r²SCAN predicts that PtCuPTe2 (Cmc21) (-1% biaxial strain in the (100) plane) has a maximum first-shell Te–neighbour separation r_max of 2.723 Å and an ε_⊥ (normal to the (100) plane) of 0.882 %.